First-principles data

| Compound | Space group | System | Theory | Remark | Result |
|---|---|---|---|---|---|
| FeW2O6 | Immm | - | r²SCAN | - | E$_{form}$ -1.96 eV atom⁻¹ |
| Co$_{2}$Ti$_{10}$N$_{5}$TeI$_{2}$ | P$\bar{4}$m2, no. 115 | wavelength: 555, thickness: 200 | r²SCAN | - | b* (yellowness/blueness) 4; chroma 6; fraction of incident solar radiation absorbed by a flat surface 54 %; daylight transmittance at a film thickness of 200 nm 0.00 %; width of the spectral range with hyperbolic behavior 0.00 eV; polarization-dependent reflectance difference (555 nm) 0 points |
| YV(BO$_{3}$)$_{2}$ | R$\bar{3}$, no. 148 | - | r²SCAN | the magnetic order is undecided | maximum local magnetic moment 1.57 μB; spontaneous magnetization 0.23 T; ferromagnetic stabilization energy relative to the lowest competing magnetic order 1 meV per magnetic atom |
| Ni$_{4}$TaNb$_{3}$Sb$_{4}$O$_{24}$ | P1, no. 1 | - | r2SCAN+U | - | E$_{form}$ -2.10 eV atom⁻¹ |